Computed values

Crystal & Space group & System & Functional & Remark & Result \\
\hline
reaction Zr(CH3CH(CH2)CH3)Cl3* → Zr(CH3C(CH2)CH3)Cl3* + H* on Al-terminated D023-ZrAl3(110) & - & - & harmonic transition-state theory on RPBE//rev-vdW-DF2 & the barrier may be too low, as DFT didn't follow the whole path & log10 of the forward rate constant in s⁻¹ (200 °C) 9.0; log10 of the forward rate constant in s⁻¹ (300 °C) 9.7; log10 of the forward rate constant in s⁻¹ (400 °C) 10.3; log10 of the backward rate constant in s⁻¹ (300 °C, per site at unit coverages) 10.4 \\
the reaction Co(iPr-dad)2* → Co(iPr-dad)* + iPr-dad* on Co/Si-terminated CoSi2(110) & - & iPr-dad: 1,4-diisopropyl-1,4-diazabutadiene & RPBE//rev-vdW-DF2 & - & energy of the transition state relative to the gas-phase reactant 1.99 eV \\
a-In-Ga-O (cation ratio In:Ga = 1:1) & - & O atom (bonded to 2 In and 1 Ga; 3.36 Å from the defect) at an O vacancy (charge +2; the missing O was bonded to 3 In and 1 Ga; nearest metals In at 2.3 Å, Ga at 2.4 Å, In at 2.6 Å, In at 2.8 Å and In at 3.8 Å) & LAK on r2SCAN geometries & such values missed their lab check; a learned potential made the glass & quadrupole coupling C_Q of ¹⁷O 3.11 MHz \\
amorphous In-Ga-Zn oxide (In:Ga:Zn = 3:1:1) & - & O atom (of a hydroxyl; neighbours Ga at 1.90 Å (which has 4 O), In at 2.25 Å (6 O); H at 0.979 Å; 0.98 Å from the defect) at interstitial H (charge -1; as a hydroxyl; nearest metals Ga at 2.5 Å, In at 2.6 Å, In at 2.6 Å, Ga at 2.6 Å and In at 3.1 Å) & LAK on r2SCAN geometries & such values missed their lab check; a learned potential made the glass; metals trap two of the electrons, and in HSE06 such forms are almost never as stable as charge +1 & quadrupole coupling C_Q of ¹⁷O -6.25 MHz; field-gradient asymmetry η 0.45 \\
4-layer GaSe slab in the AbbA/CaaC/AccA/CaaC stacking order & - & sites labeled bottom to top, uppercase for anions and lowercase for cations & optB86b-vdW & not checked against measurements; sensitive to the choice of valence shells & spacing between the facing atomic planes of layers 1 and 2 (from the bottom) 3.207 Å; spacing between the facing atomic planes of layers 2 and 3 (from the bottom) 3.241 Å; spacing between the facing atomic planes of layers 3 and 4 (from the bottom) 3.249 Å \\
a-In-Ga-O (cation ratio In:Ga = 3:1) & - & O atom (bonded to 2 In and 1 Ga; 3.70 Å from the defect) at interstitial H (charge -1; as a hydroxyl; nearest metals Ga at 2.3 Å, In at 2.7 Å, In at 2.8 Å, In at 2.9 Å and In at 3.1 Å) & LAK on r2SCAN geometries & such values missed their lab check; a learned potential made the glass; metals trap two of the electrons, and in HSE06 such forms are almost never as stable as charge +1; includes a lasting rearrangement of the glass & quadrupole coupling C_Q of ¹⁷O 5.15 MHz \\
a-In-Ga-O (cation ratio In:Ga = 2:1) & - & O atom (bonded to 2 In and 1 Ga at 1.85 to 2.11 Å), non-defective cell, melt-quench realization 6 & r2SCAN with semicore states & such values missed their lab check; a learned potential made the glass & quadrupole coupling C_Q of ¹⁷O 5.33 MHz \\
amorphous In-Zn oxide (In:Zn = 1:5) & - & Zn atom (bonded to 4 O; to 5 O without the defect; 2.72 Å from the defect) at an O vacancy with one H 3.5 Å away (charge -1; as H on metal; the missing O was bonded to 1 In and 3 Zn; the metals nearest to the vacant site are In at 1.6 Å, Zn at 1.9 Å, Zn at 2.6 Å, Zn at 2.6 Å and Zn at 3.0 Å) & LAK on r2SCAN geometries & such values missed their lab check; a learned potential made the glass; metals trap two of the electrons, and in HSE06 such forms are almost never as stable as charge +1; includes a lasting rearrangement of the glass & quadrupole coupling C_Q of ⁶⁷Zn -21.5 MHz \\
monoclinic zirconia & P2$_{1}$/c, #14 & C replacing O paired with Ge replacing Zr (C$_\text{O}$–Ge$_\text{Zr}$), charge -1, spin 1/2, on the O site with 4 Zr at a mean 2.21 Å, about C1 symmetry, nucleus: O with 3 Zr at 2.05 to 2.17 Å, 3.09 Å from the atom with the most spin & HSE06 & this charge is never the stable one & net p spin on the atom (in its PAW sphere) 0.015 electrons \\
bilayer of BiTeI (Te-Bi-I from the bottom) on BiTeI (I-Bi-Te from the bottom) midway between AcB CbA and AcB AcB stacking & - & sites labeled bottom to top, uppercase for anions and lowercase for cations & HSE06-D3(BJ) on r2SCAN+rVV10 geometries & not checked against measurements; sensitive to the layer spacing, which this method didn't relax & energy relative to AcB CbA stacking 19.37 meV per unit cell \\
LaAlO$_{3}$ glass & - & reaction Al-O + CH3OH → Al-OCH3 + H-O of one molecule with one Al-O bond, one typical site, d(Al–O) = 1.75 Å, ∠Al–O–X = 85°, 121° and 126° to this bond, attacked Al coordination 4 O, leaving O coordination 2 Al + 2 La & r2SCAN+rVV10 & a learned potential made the glass; other bonds change too; the attacked bond doesn't fully break & zero-point correction to the reaction energy (from the free gas and the empty glass) 0.11 eV \\
initially unpassivated rhodium (111) surface with sulfur adsorbed to an areal density of 1.3 atoms/nm² & - & removal of one surface atom as Rh(g), surface area of 0.75 nm² per cell & RPBE//r2SCAN+rVV10 & not checked against measurements; an upper bound; its electronic state is in doubt; r2SCAN+rVV10's magnetism here may be an artefact & removal energy (at the easiest site found, with any ligands taken from the surface) 6.51 eV \\
(111) surface of aluminum, initially bare, with 14.5 fluorine atoms added per square nanometer & - & recoil ejection of F from the surface, 8.851 eV primary knock-on atom F in the topmost position, 1 F–Al bond to the slab, directed along the normal toward vacuum, 0.83 nm² cell, 0 K, one simulation & r2SCAN molecular dynamics & - & gain in potential energy (at 5.89 fs) 1.70 eV; gain in potential energy (at 12.73 fs) 3.66 eV; gain in potential energy (at 19.51 fs) 4.92 eV; gain in potential energy (at 29.21 fs) 5.95 eV; gain in potential energy (at 40.44 fs) 6.51 eV; gain in potential energy (at 52.71 fs) 6.67 eV \\
bare Si(100)-p(2×2) surface with asymmetric dimers & - & one impact of a neutral 50 eV Xe atom, normal incidence, impact line 1.79 Å from a top Si atom and 0.84 Å from another Si atom 1.4 Å below the top, slab at 0 K & RPBE on r2SCAN geometries & not checked against measurements; a longer run might end differently; not converged with the k-mesh; one trajectory, not a mean & lasting energy change (of the relaxed slab holding the Xe and whatever left it, at rest, over the untouched slab and the free projectile) 9.12 eV \\
the gas-phase ion-pair formation e⁻ + Mo(NtBu)2(NMe2)2 → Mo(NtBu)2(NMe2)⁻ + NMe2⁺ (rearranged) + e⁻ & - & - & ωB97M-V//ωB97X-D3(BJ) & not checked against measurements; far from the other functionals & thermochemical threshold energy at 0 K 7.62 eV \\
one H substituting for O in amorphous In-Al-Zn oxide (In:Al:Zn = 3:1:2) & - & q = -1, H–Zn = 1.71 Å, H–In = 1.90 Å, nearest O at 2.48 Å from H & r2SCAN & a learned potential made the glass; this method's wavenumbers just missed their lab check & highest harmonic wavenumber of H 1547 cm-1; Bader charge of H -0.44 e \\
h-BN-like ZnO with 4.17% Ga and 2.08% compensating vacancies on the cation sublattice, constrained to be planar & - & fully relaxed Zn$_{45}$Ga$_{2}$O$_{48}$ supercell, one special quasi-random structure & HSE06 on r2SCAN+rVV10 geometries & not checked against measurements & highest filled level relative to the wurtzite phase's (aligned at the anions) -0.20 eV; lowest empty level relative to the wurtzite phase's (aligned at the anions) 0.04 eV \\
hexagonal gallium nitride & - & Ru interstitial defect (Ru$_\text{i}$), charge +1, spin 1/2, about Cs symmetry, nucleus: Ga with 4 N at 1.93 to 1.95 Å, 3.93 Å from the atom with the most spin & HSE06 & this charge is never the stable one; the isotropic part lacks core polarization & isotropic ⁶⁹Ga hyperfine coupling a 38.0 MHz; axial ⁶⁹Ga hyperfine coupling b (A∥ = a + 2b) 4.17 MHz \\
a-Ga-Zn-O (cation ratio Ga:Zn = 1:1) & - & 13 O atoms (those within 4 Å of the defect) at an O vacancy holding one H (charge +1; as H on metal; the missing O was bonded to 1 Ga and 2 Zn; nearest metals Zn at 1.6 Å, Zn at 1.9 Å, Ga at 2.8 Å, Ga at 3.2 Å and Ga at 3.4 Å) & r2SCAN & not checked against measurements; a learned potential made the glass; includes a lasting rearrangement of the glass; without the cell's charged background, about 0.2 eV higher per unit of positive charge & mean initial-state O 1s binding-energy shift (relative to the same atoms without the defect) 0.03 eV \\
a-In-Zn-O (cation ratio In:Zn = 1:2) & - & O atom (bonded to 4 Zn; 2.64 Å from the defect) at an O vacancy with one H 2.5 Å away (charge -1; as H on metal; the missing O was bonded to 1 In and 3 Zn; the metals nearest to the vacant site are In at 1.6 Å, Zn at 1.8 Å, Zn at 1.8 Å, Zn at 2.1 Å and In at 3.4 Å) & HSE06 on r2SCAN geometries & such values missed their lab check; a learned potential made the glass; it may ionize in a larger cell; metals trap two of the electrons, and in HSE06 such forms are almost never as stable as charge +1 & quadrupole coupling C_Q of ¹⁷O -1.95 MHz \\
gaseous CoCp(NCMe) & - & name: (acetonitrile)(cyclopentadienyl)cobalt & PBE0-D3(BJ)//ωB97X-D3(BJ) & not checked against measurements; a ground state's spin is unsure & vertical ionization energy 6.89 eV; adiabatic ionization energy (the cation is rearranged) 5.77 eV; vertical electron affinity 0.09 eV \\
amorphous In-Zn oxide (In:Zn = 5:1) & - & O atom (bonded to 3 In and 1 Zn; 3.24 Å from the defect) at an O vacancy holding two H (charge +2; as one H on metal and a hydroxyl; the missing O was bonded to 3 In; nearest metals In at 2.0 Å, In at 2.3 Å, In at 2.7 Å, Zn at 2.8 Å and In at 3.5 Å) & LAK on r2SCAN geometries & such values missed their lab check; a learned potential made the glass & quadrupole coupling C_Q of ¹⁷O -2.46 MHz \\
GaAs(110) surface without adsorbates & - & reaction PH3(g) → PH2* + H* (dissociative adsorption; PH2 goes to the Ga atom and H to the N atom) at two bonded surface atoms (bare Ga and bare N), A = 1.35 nm² per surface cell & transition-state theory on ωB97M-V//r2SCAN+rVV10 & r2SCAN+rVV10 missed its lab check on barriers & log10 of the rate of crossing the barrier in s⁻¹ (from the gas at 1 Torr, per free site, 400 °C) -0.4; log10 of the rate of crossing the barrier in s⁻¹ (from the gas at 1 Torr, per free site, 550 °C) 0.2; log10 of the rate of crossing the barrier in s⁻¹ (from the gas at 1 Torr, per free site, 700 °C) 0.7; log10 of the rate constant of crossing the barrier in s⁻¹ (from the adsorbed state, 400 °C) 4.4; log10 of the rate constant of crossing the barrier in s⁻¹ (from the adsorbed state, 550 °C) 5.9; log10 of the rate constant of crossing the barrier in s⁻¹ (from the adsorbed state, 700 °C) 7.0 \\
β-Ga2O3 & C2/m & Te on O's site, charge +1, spin 1/2, on the O site with 3 Ga at a mean 1.91 Å, about Cs symmetry, nucleus: Ga with 6 O at 1.94 to 2.10 Å, 4.37 Å from the atom with the most spin, mean of 2 alike & PBEsol on HSE06 geometries & this charge is never the stable one & quadrupole coupling eQVzz/h of ⁶⁹Ga 11.1 MHz; net spin on the atom (in its Voronoi cell) 0.005 electrons \\
the reaction Ni(CH2CHCH2)Cp(g) + 4 SiH2I2(g) → NiSi2(s) + CpH(g) + 2 SiI4(g) + 3/2 C2H2(g) + 9/2 H2(g) & - & - & ωB97M(2) with measured sublimation enthalpies and rev-vdW-DF2's formation energy of the solid & the same calculation in ωB97M-V missed its lab check & reaction enthalpy at 298 K 2.52 eV \\
second transition state in the aqueous cleavage of the Si-H bond of Si(GeH3)3-H (a cluster model of SiGe) by OH⁻ with N(CH3)4⁺ & - & 3 further explicit waters, etchant at 1 mol/L, its parts already together, associative path; at this point: Si-H breaks and H transfer & ωB97M-V/SMD//B3LYP-D4 & - & Si-H Wiberg bond order (bond to the leaving group) 0.14; intrinsic atomic orbital charge on the central Si 0.56 e; intrinsic atomic orbital charge on the leaving H -0.28 e \\
NbN & P-6m2 & Rh migration by the vacancy mechanism, on N's site, paired with a vacancy of N & RPBE on r2SCAN geometries & not checked against measurements; an upper bound; activation energies built on it missed their lab check & migration barrier (within the (001) plane) 3.08 eV; upper bound on the migration barrier (in all three dimensions) 3.87 eV; top of the highest hop in which the guest moves (above the lowest guest-vacancy pair) 0.60 eV \\
SiO2 on 4H-SiC(1-100) & - & interstitial C (charge -1; spin moment 1 μB; 1.2 Å into the amorphous SiO2 from the interface; nearest its centre are C at 0.0 Å, O at 1.3 Å and O at 1.3 Å) in a stack & PBEsol on HSE06 geometries & atoms' shifts narrowly missed their lab check; one small model of the interface & initial-state C 1s binding-energy shift caused by the defect (one atom 3.4 Å from the defect's centre) -3.26 eV; initial-state Si 2p binding-energy shift caused by the defect (one atom 3.5 Å from the defect's centre) -0.26 eV; initial-state O 1s binding-energy shift caused by the defect (one atom 3.6 Å from the defect's centre) -0.26 eV; initial-state Si 2p binding-energy shift caused by the defect (one atom 3.6 Å from the defect's centre) -0.33 eV \\
initially bare Cu(111), then modified (added Br: 6.1 per nm²) & - & recoil ejection of CuBr from the surface, kick along the outward normal to the group CuBr as a whole with ligands that it shared with its neighbours, which has 9 Cu-Cu and 2 Br-Cu bonds to the surface and whose Cu lies 2.03 Å below the highest atom, 0.66 nm² cell at 0 K & r2SCAN & - & mean length of its Cu-Cu bonds to the surface (before the kick) 2.51 Å; mean length of its Br-Cu bonds to the surface (before the kick) 2.50 Å; Cu-Br bond length within the group (before the kick) 2.50 Å; total Bader charge of the group (before the kick) -0.29 e; Bader charge of the kicked Cu (before the kick) 0.12 e; mean Bader charge of the Cu bonded to it (before the kick) 0.09 e \\
NH$_{2}$/H-terminated AlN(10$\bar{1}$0) (one NH$_{2}$ on each top-layer Al, one H on each top-layer N) & - & C atom (in C2H5Zn; bonded to 2 H, C and Zn) of the adsorbed product of the step N-H* + ZnEt2 → N-ZnEt* + C2H6, adsorbate coverage of 1.08 per nm² & HSE06 ΔSCF on r2SCAN+rVV10 geometries & its lab check passed, but had no case like this; the product may have lower forms & core-level C 1s binding energy (from the vacuum level of the adsorbate-free surface, calibrated to one measured line) 288.02 eV \\
three-step thermal ALD process for MoSi$_{2}$ with a Mo(PF$_{3}$)$_{6}$ dose, a Si$_{2}$Cl$_{6}$ dose and a H$_{2}$ dose, in that order, on Mo/Si-terminated tetragonal MoSi$_{2}$(110) & - & doses: 10 Pa for 2 s then 100 Pa for 10 s then 100 Pa for 10 s, with 5 s purges & a mean-field microkinetic model on RPBE//rev-vdW-DF2 (worse than guessing on published processes) & this model missed its lab check; some by-products' volatility is assumed; etching; that may be false, as this functional puts deposition too far uphill; etching may be this functional's error & net Mo growth per cycle (400 °C) -0.58 atoms/nm²; net Si growth per cycle (400 °C) -1.1 atoms/nm² \\
hydrolysis of the Ga–As bond in the GaAs cluster model Ga(OH)$_{2}$(H$_{2}$O)-AsH$_{2}$ by H2O in aqueous solution & - & no extra explicit H2O, [etchant] = 1 M, hydrolytic pathway & LC-ωPBE-D3(BJ)/SMD//B3LYP-D4 & this method missed its lab check; includes the metal's uptake of water; the metal may hold too few waters & Gibbs energy of the second transition state relative to the separated reactants (Ga-As breaks, 25 °C) 28.5 kJ/mol \\